DFT results

1. NiMn2Se4 (Fd-3m, No. 227): r2SCAN states at the Fermi level per eV per atom of its element (Ni 3d) 1.16, states at the Fermi level per eV per atom of its element (Mn 3d) 0.25, states at the Fermi level per eV per atom of its element (Se 4p) 0.37
2. Sn2TeAt2 (R-3m, No. 166): r2SCAN+rVV10 distance to the next valence band 1.39 eV
3. 3R-TaS2 (R3m): r2SCAN+rVV10 electron mass (in the ab plane) 1.4 m_e, electron mass (along c) 7.2 m_e
4. CrRu (Cmmm, No. 65): r2SCAN states at the Fermi level 0.75 per eV per atom
5. C8H8BrNO2 (P2_1/c, No. 14): r2SCAN+rVV10 formation energy -0.22 eV/atom
6. LaYMg2 (P4/mmm, No. 123): r2SCAN field gradient Vzz (La) 2.22 ×10²¹ V/m², field gradient's asymmetry (La) 0.00, quadrupole coupling size (La) 11.1 MHz, highest NQR line (La) 2.37 MHz, field gradient Vzz (Y) -0.24 ×10²¹ V/m², field gradient's asymmetry (Y) 0.00
7. CoPtSnO6 (P4_2nm, No. 102): r2SCAN+U mean Bader charge (Co) 1.79 e, mean Bader charge (Pt) 1.89 e, mean Bader charge (Sn) 2.59 e, mean Bader charge (O) -1.04 e
8. CsRbSnCl6 (P312, No. 149): r2SCAN+rVV10 distance to the next valence band 0.00 eV
9. La5B2O2N4 (C2/m): r2SCAN wavelength (dip in reflectance) 560 nm, reflectance (dip in reflectance) 11 %
10. La2Y9Sc (P4/mmm, No. 123): r2SCAN magnetic moment 0.00 μB/atom
11. RbLi2PuI6 (R3): r2SCAN+rVV10 magnetisation 0.15 T
12. Ba6RhTe2I3 (C2/m, No. 12): r2SCAN+rVV10 resistivity times mean free path along worst axis 107 ×10⁻¹⁶ Ω m², spin polarisation of current 29 %